Simulation summary

SrAl4 in I4/mmm, on the lattice of SrGa4; PBEsol; c-axis resistivity–mean free path product: 47.91 10⁻¹⁶ Ω m²
Li₂Ga in P6₃/mmc, in the unit cell of Ti₂Ga; PBE; c-axis resistivity–mean free path product: 9.387 10⁻¹⁶ Ω m²
alpha-elemental thallium; LDA; c-axis resistivity–mean free path product: 8.353 10⁻¹⁶ Ω m²
Li₃Al₂ in R3̄m, in the unit cell of Li₃In₂; PBE; c-axis resistivity–mean free path product: 21.39 10⁻¹⁶ Ω m²
YAg2P2 in I4/mmm; PBE; c-axis resistivity–mean free path product: 8.140 10⁻¹⁶ Ω m²
Ta₂Be in I4/mcm, in the unit cell of Ta₂Ni; PBEsol; c-axis resistivity–mean free path product: 7.983 10⁻¹⁶ Ω m²
1T-titanium(IV) selenide; PBE+D3(BJ); c-axis resistivity–mean free path product: 53.38 10⁻¹⁶ Ω m²
NbSe2 in P63/mmc; PBE+D3(BJ); c-axis resistivity–mean free path product: 28.36 10⁻¹⁶ Ω m²
TaWMoP₃ in R3; PBEsol; c-axis resistivity–mean free path product: 8.298 10⁻¹⁶ Ω m²
MoZr₂C₂N in P3m1; PBEsol; c-axis resistivity–mean free path product: 24.62 10⁻¹⁶ Ω m²
1T-platinum(IV) selenide; PBE+D3(BJ); c-axis resistivity–mean free path product: 31.58 10⁻¹⁶ Ω m²
PdAgCuBi in P3m1, in the unit cell of PdAgCuIn; PBEsol; c-axis resistivity–mean free path product: 11.96 10⁻¹⁶ Ω m²
Ti₂Al₃ in R3̄m; PBEsol; c-axis resistivity–mean free path product: 14.66 10⁻¹⁶ Ω m²
AlNiCu in P3m1; PBEsol; c-axis resistivity–mean free path product: 8.103 10⁻¹⁶ Ω m²
ZrPdTe₄ in P3̄m1; rev-vdW-DF2; c-axis resistivity–mean free path product: 58.50 10⁻¹⁶ Ω m²
hcp elemental ruthenium in P6₃/mmc; PBEsol; c-axis resistivity–mean free path product: 3.792 10⁻¹⁶ Ω m²
Ru₂Pt in P3̄m1; PBEsol; c-axis resistivity–mean free path product: 8.575 10⁻¹⁶ Ω m²
NbHf₂C₂N in P3m1; PBEsol; c-axis resistivity–mean free path product: 18.78 10⁻¹⁶ Ω m²
ZrVWC₂ in R3m; PBEsol; c-axis resistivity–mean free path product: 15.11 10⁻¹⁶ Ω m²
CaCo₂Ge₂ in I4/mmm; PBEsol; c-axis resistivity–mean free path product: 13.22 10⁻¹⁶ Ω m²
HfNb₂CN₂ in I4mm, in the unit cell of HfZr₂CN₂; PBE; c-axis resistivity–mean free path product: 120.4 10⁻¹⁶ Ω m²
ε-ZrH2 in I4/mmm, at 12 GPa; PBEsol; c-axis resistivity–mean free path product: 17.54 10⁻¹⁶ Ω m²
SrPd₂As₂ in I4/mmm; PBE; c-axis resistivity–mean free path product: 10.28 10⁻¹⁶ Ω m²
LuNi2Si2 in I4/mmm; PBEsol; c-axis resistivity–mean free path product: 6.830 10⁻¹⁶ Ω m²